Simulation summary

N12 run on PtSnS2Te2(110) in Imm2, No. 44, 10.8 Å thick (remark: doubtful: it includes the strain energy of another functional's geometry) finished: specific surface energy = 0.35 J/m^2
DFT (PBEsol) run on Zr2Ti3NbN6 in Pm, neutral Zr-on-Ti antisite (site 2 of 3), 24-atom cell finished: electronic DOS in a window of about ±0.4 eV centered on the Fermi energy = 0.370 states/eV per atom
r²SCAN+rVV10 run on ZnAg2La6 in P-3m1, No. 164 finished: E_f = -0.13 eV atom⁻¹
r²SCAN+SOC run on Ge13C in I-4m2, No. 119, neutral Ge vacancy (VGe) (site 6 of 7), supercell of 28 atoms finished: electronic DOS in a window of about ±0.4 eV centered on the Fermi energy = 0.202 states/eV per atom
HSE06 hybrid DFT run on monoclinic WNiO4(110), 7.1 Å thick (remark: not the ground state) finished: E_vac − E_VBM = 8.72 eV
vdW-DF3-opt2 run on SnRbCl3(100) in P2_1/m, No. 11, 22.0 Å thick (remark: doubtful: it includes the strain energy of another functional's geometry) finished: specific surface energy = 0.19 J/m^2
HSE06 hybrid DFT run on Pt7Ge in Fm-3m, No. 225, neutral Ge vacancy (VGe), platinum-rich, 32 atoms/cell (remark: doubtful: it includes the strain energy of another functional's geometry) finished: E_form = 0.47 eV
EAM (force field) run on Cu5AgNi2(110) in Pmm2, No. 25, 8.3 Å thick finished: specific surface energy = 1.38 J/m^2
DFT-LDA run on Bi5TiLa3 in P6_3/mcm, No. 193, substitutional K on the La site (KLa), 1/12 substitution (remark: doubtful: it includes the strain energy of another functional's geometry) finished: substitution energy = 1.66 eV
HSE06 hybrid DFT run on Ni3Ag3Sn2 in R-3m, (11-20) surface, 8.7 Å film finished: E_vac − EF = 4.45 eV
DFT (PBEsol) run on Ti3MoC4 in I4/mmm, (100) surface, 8.6 Å film finished: electronic DOS in a window of about ±0.2 eV centered on the Fermi energy = 0.240 states/eV per atom
r2SCAN meta-GGA run on CoAuO2 in P6_3/mmc, No. 194, substitutional Zn on the Co site (ZnCo), 1/8 substitution (remark: doubtful: the moment doesn't fit the electron count, so bands are partly filled on this k-mesh) finished: net magnetic moment of the simulation cell (spin only) = 0.749 Bohr magnetons, largest local magnetic moment (spin contribution) = 0.057 Bohr magnetons
r²SCAN+rVV10 run on SnHgAs2 in I-42d, No. 122, neutral As-on-Hg antisite defect (AsHg), 32 atoms per supercell, pure elements as reference (remark: doubtful: it includes the strain energy of another functional's geometry) finished: E_form = 1.49 eV
r2SCAN meta-GGA run on TiNi in P4/nmm finished: theoretical band-gap energy = 0.00 eV [experiment: TiNi (phase not stated): band gap 0 eV (metallic, no gap)]
HSE06 hybrid DFT run on GaIn3P3Sb(010) in Amm2, No. 38, 16.7 Å thick finished: mean distance to the closest neighbouring atom = 2.501 Å, film thickness t from the outermost nuclear positions = 16.82 Å, shortest interatomic distance = 2.363 Å
HISS run on TaSe2, substitutional S on the Se site (SSe) in a sheet, 1/24 substitution finished: theoretical largest energy gap near the Fermi level = 0.297 eV, theoretical highest occupied to lowest unoccupied eigenvalue gap = 0.000 eV
optB88-vdW run on Ag4Cu5, (001) film, about 12 Å thick ({531} on the underlying cubic axes), with Rh for the outermost Ag finished: E_vac − EF = 4.82 eV
r2SCAN meta-GGA run on Fe2CoPt2Ni in P4mm, (110) surface, 7.5 Å film finished: E_vac − EF = 4.83 eV
DFT (PBEsol) run on Sc2RhPd in P4/mmm, (110) surface, 4.5 Å film finished: E_vac − EF = 3.62 eV
DFT (PBEsol) run on MoAs2(110) in C2/m, No. 12, 9.1 Å thick finished: electronic DOS in a window of about ±0.2 eV centered on the Fermi energy = 0.605 states/eV per atom
r²SCAN+D3(BJ) run on ZrHf3S6Se2 in P3m1, No. 156, neutral S vacancy (VS) (site 5 of 6), supercell of 36 atoms finished: average outward movement of the atoms coordinating the defect site = 0.306 Å, largest atomic shift in the host crystal = 0.326 Å
r²SCAN+rVV10 run on TaHf2S4Se2 in Cm finished: E_f = -1.38 eV atom⁻¹
r2SCAN meta-GGA run on MnFePtNi3 in P4mm, (110) surface, 7.4 Å film finished: E_vac − EF = 4.65 eV
optB88-vdW run on Ru2BiLaO6 in R3, No. 146, substitutional Pb on the Bi site (PbBi), 1/4 substitution (remark: doubtful: the average over energy may be far from the value at the Fermi level itself, and can even change the other way) finished: electronic DOS in a window of about ±0.4 eV centered on the Fermi energy = 0.743 states/eV per atom